| Compound | Symmetry | System | Theory | Result |
|---|---|---|---|---|
| orthorhombic BaSnZnSb<sub>2</sub> | Cmc2<sub>1</sub> | external pressure of 3 GPa | HSE03 | electronic DOS in a window of about ±0.2 eV centered on the Fermi energy 0.123 states/eV per atom |
| tetragonal HfTaMo<sub>2</sub> | P4/mmm | - | PBEsol | electronic DOS in a window of about ±0.2 eV centered on the Fermi energy 1.185 states/eV per atom; average Fermi velocity 4.725 10⁵ m/s; polycrystalline shear modulus in the Voigt-Reuss-Hill approximation 46.69 GPa; E<sub>VRH</sub> 130.0 GPa; second-order elastic constant C<sub>11</sub> 288.4 GPa; second-order elastic constant C<sub>12</sub> 170.2 GPa |